Si2N2O in Cmc21, Sb on Si's site, net spin 1 μB at charge 0 and 0 μB at charge -1 by HISS → offset ΔQ of the potential energy curve minima for charge states 0 and -1 3.11 amu^½ Å, maximum atomic displacement between charge states 0 and -1 0.31 Å
Ti2CN in I4_1/amd, fluorine trapped by the nitrogen vacancy, F uptake from HF with H2 evolution, at a site bordered by 6 Ti, counting the cost of creating the vacancy by moving one N to its elemental phase by r²SCAN+rVV10 on rescaled r²SCAN geometries (remark: not checked against measurements) → solution energy E_sol excluding zero-point energy 1.85 eV, energy of dissolution (r2SCAN ZPVE included) 1.79 eV
gas-phase insertion MoHCp(CO)3 + SiF2 → Mo(SiHF2)Cp(CO)3 by ωB97X-D3(BJ) → distance in the product between the formerly bonded Mo and H atoms 3.47 Å, BO_Mayer(Mo–H) of the broken bond in the product 0.00, d(Mo–Si) of the new bond in the product 2.48 Å, Mo–Si Mayer bond order in the product (new bond) 0.86, d(Si–H) of the new bond in the product 1.48 Å, Si–H Mayer bond order in the product (new bond) 0.95
amorphous ternary oxide containing indium and gallium in a mole ratio of 2 to 1, In atom (bonded to 6 O; 2.54 Å from the defect) at interstitial H (charge +1; as a hydroxyl; nearest metals In at 2.5 Å, In at 2.5 Å, In at 2.6 Å, In at 2.9 Å and Ga at 3.0 Å) by r2SCAN (remark: not checked against measurements; a learned potential made the glass; without the cell's charged background, about 0.2 eV higher per unit of positive charge; with the core hole its sign may differ) → In 1s binding energy shift in the initial-state approximation, relative to the In mean in the pristine film -0.23 eV, In 1s binding energy shift without final-state effects, relative to the same atom in the absence of the defect 0.11 eV
ClF3 adsorbed on hydroxylated bixbyite In2O3(111), with 3.4 bridging OH per nm², coverage 0.56 per nm², intact by ωB97M-V//r²SCAN+rVV10 (remark: not checked against measurements; partly dissociated, with a bond stretched by over 18%; at best metastable, as a reacted form is lower in r2SCAN+rVV10) → adsorption energy E_ads (negative = exothermic) -1.56 eV
amorphous Ga-Zn oxide (Ga:Zn = 1:1), Ga atom (bonded to 4 O; 3.72 Å from the defect) at interstitial H (charge +1; as a hydroxyl; nearest metals Ga at 2.4 Å, Zn at 2.6 Å, Zn at 2.6 Å, Ga at 2.6 Å and Zn at 2.7 Å) by r2SCAN (remark: not checked against measurements; a learned potential made the glass; without the cell's charged background, about 0.2 eV higher per unit of positive charge; with the core hole its sign may differ) → Ga 1s binding energy shift in the initial-state approximation, relative to the Ga mean in the pristine film 0.46 eV, Ga 1s binding energy shift without final-state effects, relative to the same atom in the absence of the defect 0.04 eV
oxidative addition of SiH2Cl2 to Ir(hfac)(CO) in the gas phase, giving Ir(SiH2Cl)(hfac)Cl(CO), hfac: hexafluoroacetylacetonate by ωB97M-V//ωB97X-D3(BJ) (remark: this method missed its lab check on transition metals' reaction enthalpies) → molar reaction enthalpy Δ_rH at T = 298 K -184.9 kJ/mol, reaction free energy ΔG at 100 °C and 1 bar -118.1 kJ/mol, reaction free energy ΔG at 200 °C and 1 bar -99.2 kJ/mol, reaction free energy ΔG at 300 °C and 1 bar -80.4 kJ/mol, reaction free energy ΔG at 400 °C and 1 bar -61.6 kJ/mol
amorphous SiO2 capped with amorphous HfO2, Si atom (bonded to 1 H at 1.45 Å and 3 O at 1.63 to 1.64 Å; bonded to the added H; 0.6 Å into the amorphous SiO2 from the interface) at interstitial H (charge -1; 1.5 Å into the amorphous SiO2 from the interface) in a stack by HSE06 ΔSCF (remark: atoms' shifts narrowly missed their lab check; one small model of the interface; the frozen core made Si's shifts 12% too large in test molecules) → defect-induced shift in the Si 2p binding energy of the same atom -1.28 eV
diamond cubic Si in Fd-3m, In on Si's site next to Se on Si's site, in its lowest form at each charge by r2SCAN → lowest principal elastic dipole moment at charge +1 and E_F = E_v (positive sign: defect expands the lattice) 8.8 eV, middle principal elastic dipole moment at charge +1, Fermi level at VBM (sign convention: positive expands the crystal) 10.3 eV, maximum principal elastic dipole, charge +1, E_F − E_VBM = 0 (positive for expansion) 10.3 eV
hexagonal La2O3 in P-3m1, Zr on La's site next to interstitial O, charge +2, spin 1/2, about C1 symmetry, nucleus: O with 1 O at 1.33 Å and 4 La at 2.60 to 2.82 Å, 1.33 Å from the atom with the most spin by r²SCAN on HSE06 geometries (remark: in a test radical the isotropic part was over 25% off the all-electron value) → isotropic ¹⁷O hyperfine constant A_iso -42.5 MHz, axial component of the ¹⁷O hyperfine tensor, (A∥ − A_iso)/2 -55.3 MHz
the reaction Co(iPr-amd)2* → Co(CH3CH(CH3)NC(CH3)NC(CH3)CH3)(iPr-amd)* + H* on Co/Si-terminated CoSi(100) precovered with 2.6 CH3 per nm², 1.56 nm² cell, iPr-amd: N,N'-diisopropylacetamidinate by harmonic transition-state theory on r²SCAN+rVV10//rev-vdW-DF2 (remark: the same calculation in rev-vdW-DF2 missed its lab check on clean surfaces' barriers; a bond is so stretched that an adsorbate may be little more than its pieces; the energy of spin polarization is rev-vdW-DF2's; the barrier may be far too high, as the path may not begin at the reactant's lowest pose; the slab's lower magnetic state isn't used; may be too fast, as any rise to the separated fragments isn't counted; may be bound too weakly, as this method favours another spin) → log10(k_1/s⁻¹), forward step, T = 200 °C 3.0, log10(k_1/s⁻¹), forward step, T = 300 °C 4.9, log10(k_1/s⁻¹), forward step, T = 400 °C 6.2
amorphous ternary oxide containing indium and zinc in a mole ratio of 1 to 3, 12 O atoms (those within 4 Å of the defect) at interstitial H (charge -1; as H on metal; nearest metals Zn at 1.6 Å, Zn at 1.7 Å, Zn at 2.7 Å, In at 2.9 Å and Zn at 3.2 Å) by r2SCAN (remark: not checked against measurements; a learned potential made the glass; usually not the lowest form at this charge; includes a lasting rearrangement of the glass; without the cell's charged background, about 0.2 eV higher per unit of positive charge) → average O 1s XPS binding-energy shift (initial-state approximation, referenced to the same atoms without the defect) -0.06 eV
the reaction Ru(Me-amd)2(CO)2* → Ru(CH3NC(CH3)NCH2)(Me-amd)(CO)2* + H* on Ru(0001) precovered with 15.7 Zn per nm², 1.59 nm² cell, Me-amd: N,N'-dimethylacetamidinate by optB88-vdW//rev-vdW-DF2 (remark: the same calculation in rev-vdW-DF2 missed its lab check on clean surfaces' barriers) → E_a from the adsorbed reactant 1.35 eV, E_TS relative to the gas-phase reactant 0.56 eV
2H-AlN, titanium dopant on an aluminum site (TiAl), charge -1, spin 1, about C3v symmetry, nucleus: N with 3 Al at 1.84 Å and 1 Ti at 2.22 Å, 2.22 Å from the atom with the most spin by r²SCAN on HSE06 geometries (remark: in a test radical the isotropic part was over 25% off the all-electron value) → ¹⁴N isotropic hyperfine coupling constant -1.33 MHz, axial part b of the ¹⁴N hyperfine interaction (A∥ = a_iso + 2b) -0.29 MHz
reaction cyclo[C(CH3)(NCH3)N(CH3)SiH]* → SiHN(C(CH3)(NCH3))(CH3)* on Ni/Si-terminated NiSi(010) (axes b < a < c) by harmonic transition-state theory on rev-vdW-DF2 (remark: this method missed its lab check on barriers) → log10(k_1/s⁻¹), forward step, T = 200 °C 11.6, log10(k_1/s⁻¹), forward step, T = 300 °C 11.9, log10(k_1/s⁻¹), forward step, T = 400 °C 12.0, log10(k_−1/s⁻¹), reverse step, T = 300 °C 7.0
amorphous ternary oxide containing indium and zinc in a mole ratio of 2 to 1, Zn atom (neighbours O at 2.00, 2.03, 2.10 and 2.13 Å; H at 1.91 Å; nearest metal In at 2.97 Å; 1.91 Å from the defect) at interstitial H (charge -1; as H on metal; nearest metals Zn at 1.9 Å, In at 2.0 Å, Zn at 2.1 Å, Zn at 2.8 Å and In at 3.3 Å) by LAK ΔSCF on r²SCAN geometries (remark: not checked against measurements; a learned potential made the glass; usually not the lowest form at this charge; without the cell's charged background, about 0.2 eV higher per unit of positive charge) → Zn 2p core-level binding energy shift relative to the Zn average in the defect-free film -0.08 eV
gaseous AsH2(NiPr2), name: (diisopropylamino)arsine by ωB97X-D3(BJ) → zero-point energy E_ZP 5.790 eV
perovskite CaTiO3 with 1 K for Ca and 1 Nb for Ti per 8 formula units, one SQS supercell relaxed to zero stress, P1 symmetry by r²SCAN+rVV10 (remark: not checked against measurements) → average bond length at the Ca sites 2.490 Å, length of the shortest bond to any calcium atom 2.333 Å, effective coordination number (ECoN) of Ca 8, maximum displacement of calcium atoms from their ideal sites 0.31 Å, average bond length at the K sites 2.693 Å, length of the shortest bond to any potassium atom 2.491 Å
ligand exchange Sn(N(CH3)2)4 + BH3 → SnH(N(CH3)2)3 + BH2N(CH3)2 in the gas phase by ωB97X-D3(BJ) → entropy change of the reaction at 298 K and 1 bar 28.8 J/(mol K), ZPE correction to ΔH_rxn 9.6 kJ/mol
AlAs in F-43m, Al-site Si in the core of the 30° Al-core Shockley partial, Burgers vector 1/6⟨112⟩, line along ⟨110⟩, glide plane (111), core structure: glide set, with its core atoms paired along the line, one defect per 16.1 Å of line by r2SCAN → d_min(Si–X) in bulk, X = any neighboring atom, charge state +1 2.39 Å, Löwdin partial charge of Si in the bulk for the +1 charge state 0.41 e
H-passivated Ge(111) surface with one H per top-layer Ge, ordered monolayer of the alkene C12H7F17 (Ge-H* + R-CH=CH2 → Ge-CH2CH2R*, R = 1H,1H,2H,2H-perfluorodecyl), packing density 2.89 molecules/nm², 2 per supercell by optB88-vdW on rev-vdW-DF2 geometries (remark: not checked against measurements) → grafting energy per molecule from the vapour onto the ungrafted surface (favourable when negative) -2.46 eV
model 2 of an amorphous SiO2 film on amorphous InGaZnO4, O atom (bonded to 1 Zn at 2.03 Å and 2 In at 2.09 to 2.10 Å; 2.6 Å from the defect's centre; 3.1 Å into the amorphous InGaZnO4 from the interface) at a Ga vacancy with added H (charge 0; 1.3 Å into the amorphous InGaZnO4 from the interface) in a stack by PBEsol ΔSCF on HSE06 geometries (remark: atoms' shifts narrowly missed their lab check; one small model of the interface; includes a wider rearrangement of the stack; atoms move off their sites) → core-level shift (CLS) of O 1s from its mean binding energy inside the pristine (defect-free) amorphous InGaZnO4 -0.64 eV, initial-state contribution to the O 1s core-level shift relative to the mean line position inside defect-free amorphous InGaZnO4 -0.41 eV, O 1s final-state shift, referenced to the mean peak position in the interior of the pristine amorphous InGaZnO4 -0.23 eV
tetragonal SrTiO3 in I4/mcm, vacancy–magnesium complex (VO–MgTi), charge +1, spin 1/2, on the O site with 4 Sr and 2 Ti at a mean 2.49 Å, about C1 symmetry, nucleus: O with 2 Ti at 1.90 to 2.05 Å and 2 Sr at 2.62 to 2.68 Å, 2.85 Å from the atom with the most spin by HSE06 (remark: this charge is never the stable one; some of the distortion may be the host's own) → isotropic ¹⁷O hyperfine constant A_iso -4.78 MHz, axial component of the ¹⁷O hyperfine tensor, (A∥ − A_iso)/2 -5.29 MHz, C_Q(¹⁷O) -1.37 MHz, electric field gradient asymmetry parameter 0.82, N↑ − N↓ in the atom's Voronoi cell 0.030 electrons, s-projected spin magnetization within the atom's PAW sphere 0.001 electrons
CHNH2–H bond-breaking step CH2NH2* → CHNH2* + H* on Al-terminated D023-ZrAl3(110) by r²SCAN+rVV10//rev-vdW-DF2 (remark: not checked against measurements) → ΔE_rxn (species adsorbed separately) 0.94 eV
clean (111) surface of Cu, reaction GeH4 → GeH3* + H* (dissociative adsorption), 0.88 nm² surface cell by rev-vdW-DF2//r²SCAN+rVV10 (remark: not checked against measurements) → adsorption energy prior to reaction, negative for binding -0.21 eV, reaction energy from separated reactants to product -0.77 eV
alpha-cristobalite SiO2 (101) surface carrying 4.9 × 10¹⁴ single silanols/cm², band of the bend of OH bonded to Mg and Si (mixed with the Si-O stretch of OH bonded to Mg and Si; the lower in wavenumber of 2 such; one mode per cell) at the reacting site after the step Mg-O-H* + HfCl4 → Mg-O-HfCl3* + HCl (earlier: MgCp2 binds at O-H and loses Cp as CpH, then H2O replaces the grafted group's Cp with OH, releasing CpH), cell area 1.6 nm² by r²SCAN+rVV10 (remark: the product may have lower forms) → band composition (share of the assigned motion) 64 %
gas-phase abstraction Ti(N(CH3)2)3Cp + CH3 → Ti(CH3NCH2)(N(CH3)2)2Cp + CH4 by transition-state theory with Eckart tunneling on ωB97M-V//ωB97X-D3(BJ) (remark: not checked against measurements) → log10 rate constant (cm3 molecule-1 s-1, 100 °C, high-P limit) -17.7, log10 rate constant (cm3 molecule-1 s-1, 200 °C, high-P limit) -16.9, log10 rate constant (cm3 molecule-1 s-1, 300 °C, high-P limit) -16.3, log10 rate constant (cm3 molecule-1 s-1, 400 °C, high-P limit) -15.9
first transition state in the aqueous cleavage of the Si-O bond of Si(OH)2-O in the ring Si(OH)2O(SiH2O)3 (a cluster model of SiO2) by HF with H3PO4, 3 further explicit waters, etchant at 1 mol/L, its parts already together, associative path; at this point: Si-F forms and H transfer by B3LYP-D4/C-PCM → Si(central)–O(leaving) bond length 1.639 Å, imag. freq. (abs. value) 169 cm⁻¹, r(Si–F, forming) 2.198 Å, angle of the bond being formed to the leaving-group bond 81 °
α-Al2O3 in R-3c, iridium dopant on an aluminum site (IrAl), charge +1, spin 1/2, about C3 symmetry, nucleus: O with 4 Al at 1.85 to 1.97 Å, 4.38 Å from the atom with the most spin, mean of 3 alike by r²SCAN on HSE06 geometries → C_Q(¹⁷O) 2.24 MHz, N↑ − N↓ in the atom's Voronoi cell 0.003 electrons
amorphous Si40O70 cell representing SiOₓ at x = 1.75, reaction Si-O + HCl → Si-Cl + H-O of one molecule with one Si-O bond, for a representative 1.62 Å Si–O bond, attacked Si coordinated by 3 O and 1 Si, leaving O by 2 Si, Si–O–Si angle 156° by PBE0-D3(BJ) on r²SCAN+rVV10 geometries (remark: the same calculation in r2SCAN+rVV10 missed its lab check on reaction energies; the glass is a bond-switching model) → reaction energy relative to the gas-phase molecule and the pristine glass (negative = exothermic) 1.01 eV
wurtzite ZnO, zinc–oxygen divacancy (VZn–VO), total magnetic moment 1 μB for q = +1 and 0 μB for q = 0 by HSE06 + one-dimensional multiphonon theory (remark: near or past the s-wave limit, so it only shows fast capture; such values missed their lab check badly, and real capture can be far faster) → σ_p(T = 300 K) for direct multiphonon capture of a hole at a defect of charge 0 8e-14 cm², σ_p(T = 150 K) for direct multiphonon capture of a hole at a defect of charge 0 1.3e-13 cm², σ_p(T = 450 K) for direct multiphonon capture of a hole at a defect of charge 0 5.8e-14 cm², hole capture coefficient C_p at 300 K by direct multiphonon capture, initial charge state 0 7.1e-07 cm³/s, apparent activation energy E_σ for hole capture at charge 0, from the cross-section near 300 K -0.02 eV
ordered Ga0.125Al0.875N in Cm, iridium dopant on an aluminum site (IrAl), ordered alloy, Wyckoff position 4b, coordinated by 4 N at an average distance of 1.89 Å by r2SCAN → Bader charge on Ir for defect charge state q = +2 1.32 e, Bader charge on Ir for defect charge state q = +1 1.09 e, Bader charge on Ir for defect charge state q = 0 0.82 e, Bader charge on Ir for defect charge state q = -1 0.50 e, Bader charge on Ir for defect charge state q = -3 -0.49 e